## Fe2IrGa (space group P4/mmm)
DFT-r2SCAN results
Fe 3d orbital occupancy per atom: 6.6
iron 3d band centre (filled states only, Fermi level at zero): -3.11 eV
Ir 5d orbital occupancy per atom: 8.1
iridium 5d band centre (filled states only, Fermi level at zero): -3.27 eV
Ga 4s orbital occupancy per atom: 1.3
gallium 4s band centre (filled states only, Fermi level at zero): -7.83 eV

## ZrW3Fe8 (space group P3m1)
DFT-r2SCAN results
Zr 4d orbital occupancy per atom: 3.2
zirconium 4d band centre (filled states only, Fermi level at zero): -2.43 eV
W 5d orbital occupancy per atom: 5.1
tungsten 5d band centre (filled states only, Fermi level at zero): -2.43 eV
Fe 3d orbital occupancy per atom: 6.7
iron 3d band centre (filled states only, Fermi level at zero): -2.71 eV

## bismuthyl nitrate (space group Aem2)
r²SCAN+rVV10 results
Bi 6s orbital occupancy per atom: 1.8
DOS-weighted average of E − E_VBM over occupied Bi 6s states: -7.93 eV
Bi 6p orbital occupancy per atom: 1.3
DOS-weighted average of E − E_VBM over occupied Bi 6p states: -3.58 eV
N 2p orbital occupancy per atom: 1.8
DOS-weighted average of E − E_VBM over occupied N 2p states: -7.78 eV

## Cu3AuZn3 (space group P-1)
DFT-r2SCAN results
Cu 3d orbital occupancy per atom: 9.8
copper 3d band centre (filled states only, Fermi level at zero): -3.07 eV
Au 5d orbital occupancy per atom: 9.8
gold 5d band centre (filled states only, Fermi level at zero): -5.49 eV
Zn 3d orbital occupancy per atom: 10
zinc 3d band centre (filled states only, Fermi level at zero): -7.86 eV

## Sc2Pt2Zn (space group Immm)
DFT-r2SCAN results
Sc 3d orbital occupancy per atom: 1.8
scandium 3d band centre (filled states only, Fermi level at zero): -2.55 eV
Pt 5d orbital occupancy per atom: 9.0
platinum 5d band centre (filled states only, Fermi level at zero): -3.98 eV
Zn 3d orbital occupancy per atom: 10
zinc 3d band centre (filled states only, Fermi level at zero): -7.48 eV

## HfTi2B6 (space group P6/mmm)
DFT-r2SCAN results
Hf 5d orbital occupancy per atom: 3.1
hafnium 5d band centre (filled states only, Fermi level at zero): -4.46 eV
Ti 3d orbital occupancy per atom: 2.8
titanium 3d band centre (filled states only, Fermi level at zero): -3.19 eV
B 2p orbital occupancy per atom: 2.6
boron 2p band centre (filled states only, Fermi level at zero): -5.29 eV

## PdPt2Ag (space group P4/mmm)
DFT-r2SCAN results
Pd 4d orbital occupancy per atom: 9.3
palladium 4d band centre (filled states only, Fermi level at zero): -2.66 eV
Pt 5d orbital occupancy per atom: 9.1
platinum 5d band centre (filled states only, Fermi level at zero): -2.80 eV
Ag 4d orbital occupancy per atom: 9.8
silver 4d band centre (filled states only, Fermi level at zero): -4.38 eV

## Pd8AlTe2 (space group C2/m)
DFT-r2SCAN results
Te 5p orbital occupancy per atom: 4.0
tellurium 5p band centre (filled states only, Fermi level at zero): -5.11 eV

## Bi3Te (space group Pmm2)
r²SCAN+rVV10 results
Bi 6s orbital occupancy per atom: 1.9
bismuth 6s band centre (filled states only, Fermi level at zero): -11.05 eV
Bi 6p orbital occupancy per atom: 3.0
bismuth 6p band centre (filled states only, Fermi level at zero): -2.94 eV
Te 5s orbital occupancy per atom: 1.9
tellurium 5s band centre (filled states only, Fermi level at zero): -11.64 eV

## AgTe2Se (space group I4/mmm)
r²SCAN+rVV10 results
Se 4p orbital occupancy per atom: 4.4
selenium 4p band centre (filled states only, Fermi level at zero): -3.34 eV

## K4BaGe3O9 (space group C2)
DFT-r2SCAN results
Ge 4p orbital occupancy per atom: 1.0
DOS-weighted average of E − E_VBM over occupied Ge 4p states: -3.35 eV
O 2p orbital occupancy per atom: 5.1
DOS-weighted average of E − E_VBM over occupied O 2p states: -1.54 eV

## Tl2UTe3O12 (space group R-3m)
DFT-r2SCAN results
O 2p orbital occupancy per atom: 4.8
oxygen 2p band centre (filled states only, Fermi level at zero): -4.65 eV